Computed values

With HSE06 ΔSCF on r2SCAN+rVV10 geometries, we obtain for a surface N atom (bonded to 2 H and Si, and to Hf of the adsorbate; donating 2 H bonds to N; level with the adsorbate-free surface's top heavy atom) beside intact adsorbed HfI4 on β-Si3N4(0001) with 6.0 NH2 and 6.0 NH per nm² (coverage 0.67 per nm²) (remark: its lab check passed, but had no case like this) a N 1s binding energy (referenced to the vacuum level of the adsorbate-free surface, calibrated to one measured line) of 403.02 eV and a XPS chemical shift of N 1s from the substrate component of 2.59 eV.
Calculations on an N atom (in C12H34N4Zr; bonded to H, 2 C and Zr; donating an H bond to O) of reacted Zr(NEtMe)4 (turned into C12H34N4Zr (with H2 from the slab, on O)) on α-cristobalite SiO<sub>2</sub>(101) with 4.9 Q³ silanols/nm² (coverage = 0.61/nm2) with PBEsol ΔSCF on r2SCAN+rVV10 geometries (remark: its lab check passed, but had no case like this; other products may be lower) yield a N 1s binding energy (referenced to the vacuum level of the adsorbate-free surface, calibrated to one measured line) of 404.94 eV.